{"compound": "ordered In0.25Ga0.5Al0.25Se", "space_group": "#156", "method": "r²SCAN", "calculated Kane energy at the minimum direct band gap [eV]": 2.76, "calculated absorption onset offset E_onset − Eg [eV]": 0.56}
{"compound": "ordered Ga0.5Al0.5Sb", "space_group": "#160", "method": "r²SCAN", "calculated Kane energy at the minimum direct band gap [eV]": 9.29}
{"compound": "SrP", "space_group": "P-62m", "method": "r2SCAN+rVV10", "calculated Kane energy at the minimum direct band gap [eV]": 0.20}
{"compound": "Cs2ScGaBr6", "space_group": "Fm-3m", "method": "r2SCAN+rVV10", "calculated Kane energy at the minimum direct band gap [eV]": 0.06}